Calculated properties

[r2SCAN+rVV10] Fm-3m TiN(100) on P4/nmm BaHfN2(001) (remark: this method failed a lab check: work of separation): work of separation = 0.97 J/m²
[r²SCAN] film of BeCu on 6H-SiC(000-1): interface energy = 1.92 J/m²
[r2SCAN+rVV10 with dielectric-dependent hybrid r2SCAN band edges] I-42d CdSnP2(110) on P-4m2 AlInAs2(100) [zincblende (110)] (remark: not checked against measurements): valence offset (film less substrate) = -0.15 eV, conduction offset (film less substrate) = -0.45 eV
[r2SCAN+rVV10 with HSE06 band edges] 1L-PtSSe/1L-PdS2 (remark: this method failed a lab check: barrier for holes): hole barrier from the lower sheet into the upper = -0.224 eV
[r2SCAN+rVV10] Ti5Si3(0001)/CeO2(111) interface: shortest distance across = 1.82 Å, interface dipole = -1.42 eV
[r²SCAN] film of V3Si on InAlAs2(110): interface energy = 1.00 J/m²
[r²SCAN] CoSi2(111) contact to Si(111) in the type-B epitaxial orientation, with aluminum substituted for silicon at the interface, 1.95×10¹⁴ cm⁻² (remark: the contact is strongly strained; an idealized interface; this method failed its lab check): energy relative to the main interface site (in place of Si, in the interior of Si) = 1.44 eV, energy relative to the main interface site (in place of Si, in the sixth atomic layer of Si) = 1.42 eV, energy relative to the main interface site (in place of Si, in the third atomic layer of Si) = 1.36 eV, energy relative to the main interface site (in place of Si, in the second atomic layer of Si) = 0.88 eV, energy relative to the main interface site (in place of Si, in the first atomic layer of Si) = 0.73 eV, energy relative to the main interface site (in place of Si, in the first atomic layer of CoSi2) = 0.00 eV
[r²SCAN] film of Lu on Ga2AsP(110): interface energy = -4.02 J/m²